{"compound": "Pt5GaSn", "space_group": "P4/mmm", "method": "r2SCAN", "orbital-resolved DOS at EF for Pt 5d (eV⁻¹ per Pt atom)": 0.49, "orbital-resolved DOS at EF for Ga 4s (eV⁻¹ per Ga atom)": 0.096, "orbital-resolved DOS at EF for Ga 4p (eV⁻¹ per Ga atom)": 0.12, "orbital-resolved DOS at EF for Sn 5s (eV⁻¹ per Sn atom)": 0.021, "orbital-resolved DOS at EF for Sn 5p (eV⁻¹ per Sn atom)": 0.26}
{"compound": "Mn2Pt3Cu3", "space_group": "Pmmm", "method": "r2SCAN", "orbital-resolved DOS at EF for Mn 3d (eV⁻¹ per Mn atom)": 0.16, "orbital-resolved DOS at EF for Pt 5d (eV⁻¹ per Pt atom)": 0.21, "orbital-resolved DOS at EF for Cu 3d (eV⁻¹ per Cu atom)": 0.072}
{"compound": "MgNi15Ge4", "space_group": "P4/mmm", "method": "r2SCAN", "orbital-resolved DOS at EF for Ni 3d (eV⁻¹ per Ni atom)": 0.66, "orbital-resolved DOS at EF for Ge 4s (eV⁻¹ per Ge atom)": 0.018, "orbital-resolved DOS at EF for Ge 4p (eV⁻¹ per Ge atom)": 0.11}
{"compound": "Y2HfIr2In3", "space_group": "Amm2", "method": "r2SCAN", "orbital-resolved DOS at EF for Y 4d (eV⁻¹ per Y atom)": 0.43, "orbital-resolved DOS at EF for Hf 5d (eV⁻¹ per Hf atom)": 0.47, "orbital-resolved DOS at EF for Ir 5d (eV⁻¹ per Ir atom)": 0.37, "orbital-resolved DOS at EF for In 5s (eV⁻¹ per In atom)": 0.039, "orbital-resolved DOS at EF for In 5p (eV⁻¹ per In atom)": 0.41}
{"compound": "Ca4Pt2Cu", "space_group": "R-3m", "method": "r2SCAN", "orbital-resolved DOS at EF for Ca 3d (eV⁻¹ per Ca atom)": 0.28, "orbital-resolved DOS at EF for Pt 5d (eV⁻¹ per Pt atom)": 0.097, "orbital-resolved DOS at EF for Cu 3d (eV⁻¹ per Cu atom)": 0.019}
{"compound": "La2Rh3Cu", "space_group": "R-3m", "method": "r2SCAN", "orbital-resolved DOS at EF for La 5d (eV⁻¹ per La atom)": 0.39, "orbital-resolved DOS at EF for La 4f (eV⁻¹ per La atom)": 0.043, "orbital-resolved DOS at EF for Rh 4d (eV⁻¹ per Rh atom)": 0.52, "orbital-resolved DOS at EF for Cu 3d (eV⁻¹ per Cu atom)": 0.26}
{"compound": "Eu5Ta4O15", "space_group": "P-3m1", "method": "r2SCAN", "orbital-resolved DOS at EF for Eu 5d (eV⁻¹ per Eu atom)": 0.006, "orbital-resolved DOS at EF for Eu 4f (eV⁻¹ per Eu atom)": 1.06, "orbital-resolved DOS at EF for Ta 5d (eV⁻¹ per Ta atom)": 0.013, "orbital-resolved DOS at EF for O 2p (eV⁻¹ per O atom)": 0.004}
{"compound": "Zr2Cr3Si", "space_group": "Cmcm", "method": "r2SCAN", "orbital-resolved DOS at EF for Zr 4d (eV⁻¹ per Zr atom)": 0.76, "orbital-resolved DOS at EF for Cr 3d (eV⁻¹ per Cr atom)": 0.62, "orbital-resolved DOS at EF for Si 3p (eV⁻¹ per Si atom)": 0.17}
{"compound": "CaMg3Cu", "space_group": "Cmmm", "method": "r2SCAN", "orbital-resolved DOS at EF for Ca 3d (eV⁻¹ per Ca atom)": 0.64, "orbital-resolved DOS at EF for Cu 3d (eV⁻¹ per Cu atom)": 0.047}
{"compound": "MgZrInGa", "space_group": "Pmmm", "method": "r2SCAN", "orbital-resolved DOS at EF for Zr 4d (eV⁻¹ per Zr atom)": 0.75, "orbital-resolved DOS at EF for In 5s (eV⁻¹ per In atom)": 0.033, "orbital-resolved DOS at EF for In 5p (eV⁻¹ per In atom)": 0.15, "orbital-resolved DOS at EF for Ga 4s (eV⁻¹ per Ga atom)": 0.035, "orbital-resolved DOS at EF for Ga 4p (eV⁻¹ per Ga atom)": 0.13}
{"compound": "Rh4PtZn2Ga", "space_group": "P4/mmm", "method": "r2SCAN", "orbital-resolved DOS at EF for Rh 4d (eV⁻¹ per Rh atom)": 1.24, "orbital-resolved DOS at EF for Pt 5d (eV⁻¹ per Pt atom)": 1.40, "orbital-resolved DOS at EF for Zn 3d (eV⁻¹ per Zn atom)": 0.020, "orbital-resolved DOS at EF for Ga 4s (eV⁻¹ per Ga atom)": 0.093, "orbital-resolved DOS at EF for Ga 4p (eV⁻¹ per Ga atom)": 0.12}
{"compound": "IrAu2Zn8", "space_group": "Immm", "method": "r2SCAN", "orbital-resolved DOS at EF for Ir 5d (eV⁻¹ per Ir atom)": 0.40, "orbital-resolved DOS at EF for Au 5d (eV⁻¹ per Au atom)": 0.043, "orbital-resolved DOS at EF for Zn 3d (eV⁻¹ per Zn atom)": 0.006}
{"compound": "CoRhTe4", "space_group": "P2/m", "method": "r2SCAN+rVV10", "orbital-resolved DOS at EF for Co 3d (eV⁻¹ per Co atom)": 0.60, "orbital-resolved DOS at EF for Rh 4d (eV⁻¹ per Rh atom)": 0.30, "orbital-resolved DOS at EF for Te 5s (eV⁻¹ per Te atom)": 0.013, "orbital-resolved DOS at EF for Te 5p (eV⁻¹ per Te atom)": 0.47}
{"compound": "U2PS", "space_group": "R-3m", "method": "r2SCAN", "orbital-resolved DOS at EF for U 6d (eV⁻¹ per U atom)": 0.43, "orbital-resolved DOS at EF for U 5f (eV⁻¹ per U atom)": 0.75, "orbital-resolved DOS at EF for P 3p (eV⁻¹ per P atom)": 0.053, "orbital-resolved DOS at EF for S 3p (eV⁻¹ per S atom)": 0.046}
{"compound": "SnBiP2", "space_group": "R-3m", "method": "r2SCAN", "orbital-resolved DOS at EF for Sn 5s (eV⁻¹ per Sn atom)": 0.23, "orbital-resolved DOS at EF for Sn 5p (eV⁻¹ per Sn atom)": 0.14, "orbital-resolved DOS at EF for Bi 6s (eV⁻¹ per Bi atom)": 0.047, "orbital-resolved DOS at EF for Bi 6p (eV⁻¹ per Bi atom)": 0.31, "orbital-resolved DOS at EF for P 3p (eV⁻¹ per P atom)": 0.39}
{"compound": "MgRh4CuGa2", "space_group": "P4/mmm", "method": "r2SCAN", "orbital-resolved DOS at EF for Rh 4d (eV⁻¹ per Rh atom)": 0.74, "orbital-resolved DOS at EF for Cu 3d (eV⁻¹ per Cu atom)": 0.52, "orbital-resolved DOS at EF for Ga 4s (eV⁻¹ per Ga atom)": 0.038, "orbital-resolved DOS at EF for Ga 4p (eV⁻¹ per Ga atom)": 0.17}
{"compound": "YMg5Ag", "space_group": "Cmcm", "method": "r2SCAN", "orbital-resolved DOS at EF for Y 4d (eV⁻¹ per Y atom)": 1.04, "orbital-resolved DOS at EF for Ag 4d (eV⁻¹ per Ag atom)": 0.033}
{"compound": "Zn4In2Ga5", "space_group": "P-1", "method": "r2SCAN", "orbital-resolved DOS at EF for Zn 3d (eV⁻¹ per Zn atom)": 0.010, "orbital-resolved DOS at EF for In 5s (eV⁻¹ per In atom)": 0.13, "orbital-resolved DOS at EF for In 5p (eV⁻¹ per In atom)": 0.31, "orbital-resolved DOS at EF for Ga 4s (eV⁻¹ per Ga atom)": 0.076, "orbital-resolved DOS at EF for Ga 4p (eV⁻¹ per Ga atom)": 0.31}
{"compound": "Ti3Zn2Al", "space_group": "P4/mmm", "method": "r2SCAN", "orbital-resolved DOS at EF for Ti 3d (eV⁻¹ per Ti atom)": 0.65, "orbital-resolved DOS at EF for Zn 3d (eV⁻¹ per Zn atom)": 0.013, "orbital-resolved DOS at EF for Al 3p (eV⁻¹ per Al atom)": 0.11}
{"compound": "HfNb2Mo", "space_group": "P4/mmm", "method": "r2SCAN", "orbital-resolved DOS at EF for Hf 5d (eV⁻¹ per Hf atom)": 1.10, "orbital-resolved DOS at EF for Nb 4d (eV⁻¹ per Nb atom)": 1.08, "orbital-resolved DOS at EF for Mo 4d (eV⁻¹ per Mo atom)": 0.76}
{"compound": "Sr2RhIr2", "space_group": "Immm", "method": "r2SCAN", "orbital-resolved DOS at EF for Sr 4d (eV⁻¹ per Sr atom)": 0.13, "orbital-resolved DOS at EF for Rh 4d (eV⁻¹ per Rh atom)": 0.59, "orbital-resolved DOS at EF for Ir 5d (eV⁻¹ per Ir atom)": 0.57}
{"compound": "Ta4AlGeC2", "space_group": "P-6m2", "method": "r2SCAN", "orbital-resolved DOS at EF for Ta 5d (eV⁻¹ per Ta atom)": 0.47, "orbital-resolved DOS at EF for Al 3p (eV⁻¹ per Al atom)": 0.10, "orbital-resolved DOS at EF for Ge 4s (eV⁻¹ per Ge atom)": 0.034, "orbital-resolved DOS at EF for Ge 4p (eV⁻¹ per Ge atom)": 0.32, "orbital-resolved DOS at EF for C 2p (eV⁻¹ per C atom)": 0.079}
{"compound": "Cu6TiNbTe8", "space_group": "P-4m2", "method": "r2SCAN+rVV10", "orbital-resolved DOS at EF for Cu 3d (eV⁻¹ per Cu atom)": 0.44, "orbital-resolved DOS at EF for Ti 3d (eV⁻¹ per Ti atom)": 1.20, "orbital-resolved DOS at EF for Nb 4d (eV⁻¹ per Nb atom)": 0.64, "orbital-resolved DOS at EF for Te 5s (eV⁻¹ per Te atom)": 0.004, "orbital-resolved DOS at EF for Te 5p (eV⁻¹ per Te atom)": 0.65}
{"compound": "PrNiSi2", "space_group": "Cmcm", "method": "r2SCAN", "orbital-resolved DOS at EF for Pr 5d (eV⁻¹ per Pr atom)": 0.56, "orbital-resolved DOS at EF for Ni 3d (eV⁻¹ per Ni atom)": 0.43, "orbital-resolved DOS at EF for Si 3p (eV⁻¹ per Si atom)": 0.23}
{"compound": "Sc2Pt2Sn", "space_group": "C2/c", "method": "r2SCAN", "orbital-resolved DOS at EF for Sc 3d (eV⁻¹ per Sc atom)": 0.73, "orbital-resolved DOS at EF for Pt 5d (eV⁻¹ per Pt atom)": 0.14, "orbital-resolved DOS at EF for Sn 5s (eV⁻¹ per Sn atom)": 0.024, "orbital-resolved DOS at EF for Sn 5p (eV⁻¹ per Sn atom)": 0.27}
{"compound": "TaNi9Sn2", "space_group": "P4/mmm", "method": "r2SCAN", "orbital-resolved DOS at EF for Ta 5d (eV⁻¹ per Ta atom)": 0.21, "orbital-resolved DOS at EF for Ni 3d (eV⁻¹ per Ni atom)": 0.31, "orbital-resolved DOS at EF for Sn 5s (eV⁻¹ per Sn atom)": 0.003, "orbital-resolved DOS at EF for Sn 5p (eV⁻¹ per Sn atom)": 0.30}
{"compound": "KTi5Se8", "space_group": "C2/m", "method": "r2SCAN", "orbital-resolved DOS at EF for Ti 3d (eV⁻¹ per Ti atom)": 1.02, "orbital-resolved DOS at EF for Se 4p (eV⁻¹ per Se atom)": 0.065}
{"compound": "Ca6Zn16N", "space_group": "Im-3m", "method": "r2SCAN", "orbital-resolved DOS at EF for Ca 3d (eV⁻¹ per Ca atom)": 0.84, "orbital-resolved DOS at EF for Zn 3d (eV⁻¹ per Zn atom)": 0.011, "orbital-resolved DOS at EF for N 2p (eV⁻¹ per N atom)": 0.16}
{"compound": "La3CuAu3", "space_group": "Imm2", "method": "r2SCAN", "orbital-resolved DOS at EF for La 5d (eV⁻¹ per La atom)": 1.23, "orbital-resolved DOS at EF for La 4f (eV⁻¹ per La atom)": 0.12, "orbital-resolved DOS at EF for Cu 3d (eV⁻¹ per Cu atom)": 0.063, "orbital-resolved DOS at EF for Au 5d (eV⁻¹ per Au atom)": 0.053}
{"compound": "Pd5AlSb", "space_group": "P4/mmm", "method": "r2SCAN", "orbital-resolved DOS at EF for Pd 4d (eV⁻¹ per Pd atom)": 0.17, "orbital-resolved DOS at EF for Al 3p (eV⁻¹ per Al atom)": 0.26, "orbital-resolved DOS at EF for Sb 5s (eV⁻¹ per Sb atom)": 0.045, "orbital-resolved DOS at EF for Sb 5p (eV⁻¹ per Sb atom)": 0.43}
{"compound": "LaRhCu", "space_group": "P-6m2", "method": "r2SCAN", "orbital-resolved DOS at EF for La 5d (eV⁻¹ per La atom)": 0.47, "orbital-resolved DOS at EF for La 4f (eV⁻¹ per La atom)": 0.055, "orbital-resolved DOS at EF for Rh 4d (eV⁻¹ per Rh atom)": 0.56, "orbital-resolved DOS at EF for Cu 3d (eV⁻¹ per Cu atom)": 0.23}
{"compound": "Zr3RuN", "space_group": "Cmcm", "method": "r2SCAN", "orbital-resolved DOS at EF for Zr 4d (eV⁻¹ per Zr atom)": 0.92, "orbital-resolved DOS at EF for Ru 4d (eV⁻¹ per Ru atom)": 0.63, "orbital-resolved DOS at EF for N 2p (eV⁻¹ per N atom)": 0.088}